compound; space group; case; functional; remark; result; experimental value
GeSi4C5; P3m1; on the lattice of SnSi4C5; evGW@r2SCAN; -; calculated smallest direct gap 4.179 eV; -
NaSb; P21/c, monoclinic; -; HSE06@PBE; -; calculated smallest direct gap 1.006 eV; band gap 0.8 eV (monoclinic, approximate)
In2TeS4; C2/m, monoclinic; -; HSE06+D3; -; "calculated smallest direct gap 1.962 eV; shear modulus (Hill average) 7.05 GPa; Young's modulus (Hill average) 17.85 GPa; Poisson's ratio (Hill average) 0.265"; -
rhombohedral graphite (C); R-3m; +1.2% uniaxial strain along [1-100]; LDA; doubtful: the gap is so narrow that the bands may be crossed or inverted; calculated smallest direct gap 0.035 eV; unstrained C (diamond, Fd-3m): smallest direct gap 7.3 eV
RbKNaBi; P63mc, hexagonal; -; HSEsol; -; "calculated smallest direct gap 0.334 eV; median energy of the optical transitions 2.628 eV"; -
BaO6Br2; C2/c; -; HSE06; -; "calculated smallest direct gap 6.204 eV; shear modulus (Hill average) 12.90 GPa; Young's modulus (Hill average) 32.38 GPa; Poisson's ratio (Hill average) 0.255; longitudinal speed of sound in a polycrystal 3.192 km/s; transverse speed of sound in a polycrystal 1.830 km/s"; -
Sb2Sc2Se3Te3; R3m; -1% biaxial strain in the (0001) plane; HSE06+D3; -; "calculated smallest direct gap 1.026 eV; energy relative to the unstrained cell 1.863 meV/atom; mean in-plane stress, positive in tension -1.043 GPa"; -
Zn2Sn2GeO8; C2/m, monoclinic; -; LDA; -; calculated smallest direct gap 1.687 eV; -
CO2; Pnma; -; mTASK; -; calculated smallest direct gap 9.983 eV; -
WMoO6; -; sheet, +2% biaxial strain in its plane; SCAN; -; calculated smallest direct gap 2.881 eV; -
C4H6O2Te2; P-1; -; HSE06+D3(BJ); -; calculated smallest direct gap 1.931 eV; -
In2BP2As; I-4m2, tetragonal; -; r²SCAN; -; calculated smallest direct gap 0.240 eV; -
BaZrS4; C2/c; -; HSE06; -; "calculated smallest direct gap 2.918 eV; hole mass (harmonic mean over directions) 1.163 m_e"; -
3R-MoSe2; -; under uniaxial strain of -2% in the [0001] direction; HSE12; -; calculated smallest direct gap 2.167 eV; unstrained MoSe2 (P63/mmc): smallest direct gap 1.57 eV (300 K, A exciton transition energy, exciton binding not added)
ordered Sr0.5Ca0.5PbTe2; Imma, orthorhombic; -; r2SCAN0; -; calculated smallest direct gap 3.310 eV; -
Ca2TiO3F2; P4/nmm; on the lattice of Sr2TiO3F2; PBEsol; -; calculated smallest direct gap 2.897 eV; -